Calculated properties

DFT-PBEsol predicts that HfTi2Mn8Zn intermetallic [P3m1, No. 156] has a bulk modulus of 229 GPa.

DFT-r2SCAN gives Ni on the Cr site in PdCr2Te4 (palladium chromium telluride) [I4_1/amd, No. 141] (1 of 8 replaced) a density of states within about 0.4 eV of the Fermi level of 0.452 states/eV per atom, a spin polarisation near the Fermi level of -2.92 %, a net spin moment of the cell of 19.73 μB and a largest spin moment on one atom of 3.300 μB.

r²SCAN+SOC predicts that the (100) surface of VTaC2 [C2/m] (6.5 Å film) has a density of states within about 0.2 eV of the Fermi level of 0.469 states/eV per atom.

DFT (LDA) gives MgCo2P2 (magnesium cobalt phosphide) [I4/mmm, No. 139] a density of states within about 0.4 eV of the Fermi level of 0.555 states/eV per atom.

DFT-HSE06 predicts that a (101) slab of Ba2Rh intermetallic [P4_2/mnm, No. 136] (7.7 Å slab) has a work function of 2.0 eV.

sX-LDA predicts that a (110) slab of Fr3FeF6 (francium iron fluoride) [Fm-3m, No. 225] (13.5 Å slab) has an electron affinity of 1.8 eV.

r²SCAN+SOC gives Bi on the Sb site in Sc2Y2CSb2 [I4/mmm, No. 139] (1 of 10 replaced) a density of states within about 0.4 eV of the Fermi level of 0.704 states/eV per atom.

DFT-r2SCAN gives a (001)-oriented film of MgLa3Al intermetallic (t_film ≈ 11 Å, surface ∥ parent {110}_tet) a density of states within about 0.2 eV of the Fermi level of 0.918 states/eV per atom.

SevenNet-l3i5 (machine-learned potential) gives the (11-20) surface of LaPd2Ga [R-3m] (13.1 Å film) a surface energy of 0.8 J/m².

MACE-MPA-0 (machine-learned potential) gives the Ni2Ta2GeSi (110) surface [Pmc2_1, No. 26] (9.8 Å slab) a surface energy of 2.5 J/m².

DFT-r2SCAN predicts that a neutral Al vacancy (next to 4 As) in Ga3Al2PAs4 [P1] (30-atom cell, from the pure elements) has a defect formation energy of 4.3 eV.

DFT-HSE06 predicts that CoAgCu5 intermetallic [P1, No. 1] has a density of states within about 0.4 eV of the Fermi level of 0.244 states/eV per atom and a largest spin moment on one atom of 2.018 μB.

DFT (LDA) gives an isolated sheet of ScGeSe3 [Cmc2_1, No. 36] (2-layer) a work function of 5.8 eV.

vdW-DF-C09 gives Si substituting for P (site 2 of 3) in Ga4NP3 [R3m] (1 in 12) (remark: doubtful: it includes the strain energy of another functional's geometry) a substitution energy of 1.6 eV.

DFT-r2SCAN predicts that a neutral Cs vacancy in CsH2N [P1, No. 1] (supercell size: 52 atoms) has a net spin moment of the cell of 1 μB.

DFT-HSE06 predicts that the GaIn2Te2Se (100) surface [Imm2, No. 44] (8.4 Å slab) has a calculated band gap of 0.0 eV.